formula & space group & case & method & result \\
\hline
TlNbO2F2 & Amm2 & - & r2SCAN+rVV10 & ΔE$_f$ -2.71 eV per atom \\
cubic Ba$_2$Ge & Fm$\bar{3}$m & start: HSE06 & G₀W₀@HSE06 with spin-orbit coupling & computed E$_g$ 0.54 eV \\